Calculated properties

rev-vdW-DF2 gives Co(CH2CHCH2)(CO)* → Co(CH2CHCH2)* + CO* on Co/Si-terminated CoSi2(110) (remark: this method puts whole depositions too far uphill) a ΔE_rxn (species adsorbed separately) of -1.06 eV. PBEsol predicts that Ta substituting for Al at the Σ5 (310)[001] symmetric tilt grain boundary in RhAl with the CsCl structure (one solute atom per 0.84 nm²) (remark: not checked against measurements) has a Rice-Wang embrittlement energy per solute atom, signed negative for embrittlers and positive for cohesion enhancers, solute at its lowest-energy site on either fracture surface of -0.07 eV. G0W0@ωB97X-D3(BJ)//ωB97X-D3(BJ) gives gaseous AlF(OH)2 (name: fluorodihydroxoaluminium) (remark: not checked against measurements) an IE of occupied level 8, numbered from the top with degenerate levels merged of 31.2 eV and an IE of occupied level 9, numbered from the top with degenerate levels merged of 36.3 eV. HSE06 predicts that Ho-doped polar orthorhombic ZrO2 (Pca2₁) with Ho on 6.25% of cation sites and charge-compensating vacancies on 1.56% of O sites (stress-free, one quasi-random Zr30Ho2O63 cell) (remark: not checked against measurements) has a bulk modulus K (VRH) of 203 GPa and a Hill-averaged shear modulus of 99 GPa.